Task: estimate the PET-MAD-S 1.6 (machine-learned potential) result for ordered Ga2Si0.75Ge0.25O (space group C2) ((100) in-plane biaxial strain of -1.5%).
Answer: energy relative to the unstrained cell 4.020 meV/atom and mean in-plane stress, positive in tension -2.509 GPa

Q: What does DFT (PBEsol) give for In2F3 (space group C2/m) (+1.5% equibiaxial strain in (001), other strain components zero)?
A: The energy relative to the unstrained cell is 1.279 meV/atom and the mean in-plane stress, positive in tension is 1.273 GPa.